trigonal Ti3SiO8 in #156 by r²SCAN (remark: doubtful: the cell and its end members may not have kept one structure) -> SiO2–TiO2 mixing energy (P63/mmc endmembers as reference) 15.14 meV atom⁻¹